Computed values

[r2SCAN] tetragonal Mn4AlSi3N8 (No. 81): highest magnetic moment on any atom = 3.71 μB, saturation magnetization = 0.05 T, absolute DOS spin polarization at E_F = 7 %, magnetic energy difference ΔE = E_other − E_FM (lowest-energy other order) = -277.2 meV per magnetic atom
[r2SCAN] cubic CrReO6 (No. 225): highest magnetic moment on any atom = 0.52 μB, saturation magnetization = 0.00 T, absolute DOS spin polarization at E_F = 0.00 %, magnetic energy difference ΔE = E_other − E_FM (lowest-energy other order) = -10 meV per magnetic atom
[r2SCAN] LaFe8Sc15S32 (R-3m) (remark: the magnetic order is undecided): highest magnetic moment on any atom = 3.35 μB, saturation magnetization = 0.00 T, magnetic energy difference ΔE = E_other − E_FM (lowest-energy other order) = -15 meV per magnetic atom
[r2SCAN] trigonal SiB38N37 (No. 143) (remark: the magnetic order is undecided): highest magnetic moment on any atom = 0.15 μB, saturation magnetization = 0.01 T